## KLiZrF<sub>6</sub> (space group P312)
r2SCAN meta-GGA results
static k value: 5.8

## Al<sub>3</sub>GaC<sub>2</sub>O<sub>2</sub> (space group Fmm2), +1.6% uniaxial deformation along [010]
GGA-PBEsol results
remark: doubtful
static k value: 13.1

## RbCdInBr<sub>6</sub> (space group P312)
r²SCAN+D3(BJ)-ATM results
static k value: 6.7

## InGaAlP<sub>3</sub> (space group Cc)
GGA-PBEsol results
static k value: 12.4

## Ag<sub>2</sub>AlBS<sub>4</sub> (space group I-4), +0.75% biaxial strain parallel to (001)
GGA-PBEsol results
static k value: 9.2

## BaLa<sub>2</sub>ZnO<sub>5</sub> (space group I4/mcm)
GGA-PBEsol results
static k value: 32.9
measured: static permittivity = 20.3 (ceramic, microwave frequency)

## MgZn<sub>3</sub>CdTe<sub>5</sub> (space group P1)
GGA-PBEsol results
static k value: 10.8

## NaAlSe2 (space group C2), -2.4% uniaxial strain along [010]
GGA-PBEsol results
static k value: 4.8

## KLiO2 (space group P63/mmc)
r2SCAN meta-GGA results
static k value: 7.1

## M'-YTaO<sub>4</sub>
r2SCAN meta-GGA results
static k value: 15.8

## vacancy-ordered double perovskite Rb<sub>2</sub>SnCl<sub>6</sub> (space group Fm-3m), -1% uniaxial deformation along [001]
r²SCAN+D3(BJ) results
static k value: 5.9

## KLiO (space group Cmce), sheared by +1.5% between the [100] and [010] axes
GGA-PBEsol results
static k value: 10.5